Calculated properties

Within BEEF-vdW on rescaled rev-vdW-DF2 geometries, the Ag_Al defect 4.7 Å below the Al(111) surface (remark: the same calculation in rev-vdW-DF2 missed its lab check on pure metals) is found to have a ΔE_sub (Ag from Ag(s), Al to Al(s)) of 0.28 eV.
The Cl_Te defect in tellurium-I (with the pure elements as reservoirs) was studied in rev-vdW-DF2 with HSE06 band edges (remark: an unsure finite-size correction; not checked against measurements), where its midgap formation energy equals -0.40 eV and its defect charge state q (E_F at midgap) equals 1 e.
Within r²SCAN+rVV10, the reaction [C2H3O2]* + MoCl5 → Cl* + [C2H3O2]MoCl4 at a full inhibitor layer of acetic acid (bound by AcOH + NH2* → C2H3O2* + NH3; 4.3 per nm²), less one molecule per cell, on amorphous Si3N4 with 4.3×10¹⁴ cm⁻² NH2 and 4.3×10¹⁴ cm⁻² NH (1.16 nm² cell) (remark: not checked against measurements; its edge-sharing tetrahedra may be unusually reactive; one patch of a glass that a learned potential made; the slab has a lower form) is found to have a ΔE_TS (vs. separated reactants) of 1.01 eV, an activation energy E_a referenced to the adsorbed state of 2.32 eV and an overall energy change of reaction from isolated reactants to isolated products of -0.12 eV.
Within r²SCAN + spin-orbit coupling, rock salt lanthanum antimonide (r2SCAN structure) (remark: without dispersion, so weakly bound layers or chains may lie too far apart; its Fermi surface is small, so slight doping could change this greatly) is found to have a ⟨v_F⟩ of 4.72 ×10⁵ m/s.
Within detailed balance with unit sticking on rev-vdW-DF2, CH3CHO adsorbed on W(110) (remark: this method missed its lab check on binding energies) is found to have a log10(k_d/s⁻¹) for desorption at 200 °C of -5.3, a log10(k_d/s⁻¹) for desorption at 300 °C of -1.3 and a log10(k_d/s⁻¹) for desorption at 400 °C of 1.5.
an isolated pair of neutral He and Xe atoms (lowest electronic state found, relative to the separate atoms) was studied in scalar-relativistic MP2 (remark: the same calculation in r2SCAN missed its lab check on noble gases' repulsion below 80 eV; less sure, as one determinant describes the pair poorly), where its pair interaction energy at an interatomic distance of 0.1 Å equals 7221.4 eV and its pair interaction energy at an interatomic distance of 0.125 Å equals 5004.1 eV.
The W_i defect in ordered InAs0.25P0.75 in No. 215 (an ordered alloy) was studied in r²SCAN+rVV10 (remark: the spin is unsure; a lower state may be missing), where its N_unpaired (q = +3) equals 3, its N_unpaired (q = 0) equals 0.0 and its W site-projected magnetic moment inside the PAW augmentation sphere, defect charge +3 equals 1.86 μB.
the gas-phase dissociative electron attachment e⁻ + GaCl2(SMe) → GaCl2 + SMe⁻ was studied in r²SCAN-D4//ωB97X-D3(BJ) (remark: not checked against measurements), where its 0 K thermochemical threshold energy equals 1.46 eV.
The reaction O-H* + SiMe3(NMe2) + NH3 → O-SiMe3* + HNMe2 + NH3 (first ligand exchange) on hydroxylated α-cristobalite SiO2(101) with 4.9 single silanols per nm² (1.63 nm² cell) was studied in HSE06-D3(BJ)//r²SCAN+rVV10 (remark: r2SCAN+rVV10 missed its lab check on barriers; the saddle covers only part of the step), where its E_a (relative to the adsorbed state) equals 0.96 eV, its relative energy of the transition state (zero = separated reactants) equals -0.70 eV, its reverse activation barrier measured from the adsorbed final state equals 1.59 eV and its overall reaction barrier, maximum energy rise from any state to a subsequent state, including product desorption equals 1.30 eV.
Within r²SCAN+rVV10, the band of the rock of NH3 bonded to Ga (mixed with the wag of NH2 bonded to Ga; the higher in wavenumber of 2 such; 3 modes per cell) on GaN(0001), with NH2 on three in four of the top Ga atoms and NH3 on the rest (1.0 nm² cell) (remark: the slab has an unscreened polarization field) is found to have a harmonic wave number of the lowest-energy mode in the band of 933 cm-1 and a harmonic wavenumber of the highest mode in the band of 943 cm-1.
Si-O bond breaking by HF(aq) plus H3O⁺(aq) in SiO2 modeled as a Si(OH)3-OSiH3 cluster (3 further explicit waters, etchant at 1 mol/L, its parts already together, an alternative to the lowest path found, associative path) was studied in DLPNO-CCSD(T)/CBS//B3LYP-D4 plus ωB97M-V/SMD solvation (remark: this method missed its lab check), where its maximum Gibbs energy rise from the reactants or any minimum to a later transition state at 25 °C equals 72.3 kJ/mol.
anatase TiO2 co-doped with 1 N substituting for O and 1 interstitial H per 8 formula units (lowest arrangement found, stress-free, space group Cm, the ideal anatase cell's axes a ≤ b) was studied in r²SCAN+rVV10 (remark: this method missed its lab check), where its soft-mode frequency along the a axis equals 209 cm-1, its frequency of the soft mode polarized along b equals 199 cm-1, its ω_soft (E ∥ c) equals 334 cm-1, its fraction of the a-axis ionic permittivity due to the soft mode equals 0.13, its fractional soft-mode contribution to ε_ion along b equals 0.12 and its soft-mode fraction of the ionic dielectric constant along c equals 0.80.
Within LC-ωPBE-D3(BJ)/SMD//B3LYP-D4, Si–Ge oxidation by HO2⁻(aq) in SiGe modeled as the SiH(SiH3)2-GeH3 cluster (3 further explicit waters, etchant at 1 mol/L, multistep oxidation) (remark: this method missed its lab check) is found to have a ΔG_RC relative to isolated reactants (T = 25 °C) of 29.4 kJ/mol, a Gibbs free energy of the first transition state (Si-O bond formation) relative to the separated reactants at 25 °C of 42.2 kJ/mol, a ΔG_IM relative to the sum of the isolated reactants (adduct intermediate, T = 25 °C) of 30.3 kJ/mol, a ΔG(TS2) vs. separated reactants (Ge–O forming, Si–Ge and O–O breaking, H transfer, 25 °C) of 73.3 kJ/mol and a relative free energy of the product complex (PC) at 25 °C, with the sum of the isolated reactants set to zero of -395.0 kJ/mol.
the gas-phase ion-pair formation e⁻ + AlCl(OSiMe3) → Al(OSiMe3)⁺ + Cl⁻ + e⁻ was studied in r²SCAN-D4//ωB97X-D3(BJ) (remark: not checked against measurements), where its 0 K thermochemical threshold energy equals 8.02 eV.
An O atom (bonded to 4 In; to 3 In without the defect; 2.78 Å from the defect) at an O vacancy holding one H (charge -1; as H on metal; the missing O was bonded to 3 In and 1 Ga; nearest metals Ga at 1.6 Å, In at 2.2 Å, In at 2.4 Å, In at 2.5 Å and Ga at 3.4 Å) in amorphous mixed oxide of indium, gallium and zinc in the atomic proportions 2:1:2 was studied in r2SCAN meta-GGA (remark: not checked against measurements; a learned potential made the glass; it may ionize in a larger cell; metals trap two of the electrons, and in HSE06 such forms are almost never as stable as charge +1; includes a lasting rearrangement of the glass; without the cell's charged background, about 0.2 eV higher per unit of positive charge; with the core hole its sign may differ), where its O 1s BE shift (initial state only) vs. mean O BE of the defect-free film equals -0.41 eV and its initial-state O 1s core-level binding energy shift relative to the same atom in the defect-free structure equals 0.34 eV.
The reaction Si-O + H2 → Si-H + H-O of one molecule with one Si-O bond in amorphous Si2N2O (at one 1.64 Å bond picked as typical, with the attacked Si bonded to 1 O and 3 N, and the leaving O to 2 Si at an angle of 157° to the bond, with the molecule beside it, before it reacts) was studied in r²SCAN+rVV10 (remark: a learned potential made the glass), where its d(Si–O) between the attacked and leaving atoms equals 1.64 Å, its Si–H distance (attacked atom to the molecule's attacking atom) equals 2.86 Å, its d(H_attacking–H_transferred) equals 0.74 Å and its r(leaving O···transferred H) equals 2.75 Å.